When Ag4ZnGa (Pnma) is calculated with r2SCAN meta-GGA, the states at the Fermi level per eV per atom of its element (Ag 4d) is 0.038, the states at the Fermi level per eV per atom of its element (Zn 3d) is 0.004, the states at the Fermi level per eV per atom of its element (Ga 4s) is 0.085 and the states at the Fermi level per eV per atom of its element (Ga 4p) is 0.37. We ran r2SCAN meta-GGA on Pd$_4$Sb (P$\bar{1}$) and found that its states at the Fermi level per eV per atom of its element (Pd 4d) is 0.36, its states at the Fermi level per eV per atom of its element (Sb 5s) is 0.095 and its states at the Fermi level per eV per atom of its element (Sb 5p) is 0.44. We ran r2SCAN meta-GGA on LaFeGa$_2$ (Cmmm) and found that its states at the Fermi level per eV per atom of its element (La 5d) is 0.49, its states at the Fermi level per eV per atom of its element (La 4f) is 0.045, its states at the Fermi level per eV per atom of its element (Fe 3d) is 0.41, its states at the Fermi level per eV per atom of its element (Ga 4s) is 0.017 and its states at the Fermi level per eV per atom of its element (Ga 4p) is 0.19. When Ga$_4$Sn (C2/m) is calculated with r2SCAN meta-GGA, the states at the Fermi level per eV per atom of its element (Ga 4s) is 0.060, the states at the Fermi level per eV per atom of its element (Ga 4p) is 0.21, the states at the Fermi level per eV per atom of its element (Sn 5s) is 0.080 and the states at the Fermi level per eV per atom of its element (Sn 5p) is 0.35. When FeCo2Ni (I-4m2) is calculated with r2SCAN meta-GGA, the states at the Fermi level per eV per atom of its element (Fe 3d) is 0.36, the states at the Fermi level per eV per atom of its element (Co 3d) is 0.68 and the states at the Fermi level per eV per atom of its element (Ni 3d) is 0.61. We ran r2SCAN meta-GGA on Ti$_6$C$_3$O$_2$ (C2/m) and found that its states at the Fermi level per eV per atom of its element (Ti 3d) is 0.50, its states at the Fermi level per eV per atom of its element (C 2p) is 0.044 and its states at the Fermi level per eV per atom of its element (O 2p) is 0.050. When MgPt$_2$Au (P4/mmm) is calculated with r2SCAN meta-GGA, the states at the Fermi level per eV per atom of its element (Pt 5d) is 0.68 and the states at the Fermi level per eV per atom of its element (Au 5d) is 0.28. When Zr$_2$TaCu$_6$ (P6/mmm) is calculated with r2SCAN meta-GGA, the states at the Fermi level per eV per atom of its element (Zr 4d) is 0.81, the states at the Fermi level per eV per atom of its element (Ta 5d) is 0.81 and the states at the Fermi level per eV per atom of its element (Cu 3d) is 0.076. When CrPd$_9$Zn$_2$ (P4/mmm) is calculated with r2SCAN meta-GGA, the states at the Fermi level per eV per atom of its element (Cr 3d) is 1.30, the states at the Fermi level per eV per atom of its element (Pd 4d) is 1.08 and the states at the Fermi level per eV per atom of its element (Zn 3d) is 0.009. When CaRh$_6$Sn$_6$ (Immm) is calculated with r2SCAN meta-GGA, the states at the Fermi level per eV per atom of its element (Ca 3d) is 0.16, the states at the Fermi level per eV per atom of its element (Rh 4d) is 0.30, the states at the Fermi level per eV per atom of its element (Sn 5s) is 0.019 and the states at the Fermi level per eV per atom of its element (Sn 5p) is 0.23. When SrCa$_2$Zn$_3$ (P4/mmm) is calculated with r2SCAN meta-GGA, the states at the Fermi level per eV per atom of its element (Sr 4d) is 0.79, the states at the Fermi level per eV per atom of its element (Ca 3d) is 0.64 and the states at the Fermi level per eV per atom of its element (Zn 3d) is 0.005. When MgNi$_7$P$_2$ (I4/mmm) is calculated with r2SCAN meta-GGA, the states at the Fermi level per eV per atom of its element (Ni 3d) is 0.43 and the states at the Fermi level per eV per atom of its element (P 3p) is 0.28.